Simulation summary

At the r²SCAN+rVV10 level, an orthorhombic (Pca2_1) Hf0.5Zr0.5O2(001) ferroelectric capacitor with N-terminated TiN(111) electrodes at zero bias (8 cation planes thick, ordered alloy, rock-salt TiN strained to fit the film, abrupt single-domain model, polarization counted from cubic fluorite, with 1 O added for each outermost cation at its top interface, polarized toward the top interface, at the interface that the polarization points away from) (remark: not checked against measurements; an electrode reconstructed) shows an area-normalised count of contacts from film zirconium to electrode titanium of 5.0 per nm², a shortest Zr(film)–Ti(electrode) distance of 3.28 Å and a ⟨d⟩ of Zr(film)–Ti(electrode) contacts of 3.63 Å.
According to r²SCAN+rVV10, a shorted capacitor of tetragonal (P4mm) PbZr0.5Ti0.5O3 (001) between TiN(001) electrodes (17 cation planes thick, ending in (Zr,Ti)O2, ordered alloy, rock-salt TiN strained to fit the film, abrupt single-domain model, at the interface that the polarization points toward) (remark: not checked against measurements; the electrode is strained by up to 5.5%) has an area-normalised count of contacts from film zirconium to electrode titanium of 12.6 per nm², a shortest Zr(film)–Ti(electrode) distance of 2.92 Å and a ⟨d⟩ of Zr(film)–Ti(electrode) contacts of 2.92 Å.